## [Pb(C5H7O2)(OH)] (solvent: water), distorted trigonal pyramidal, singlet, ligand bound by 2 carbonyl O; ligand, in any protonation state: acetylacetonate
ωB97M-V/SMD//B3LYP-D4 with no outer waters results
Pb–O (ligand carbonyl) Wiberg bond order: 0.35
Pb-OH bond order (Wiberg): 0.58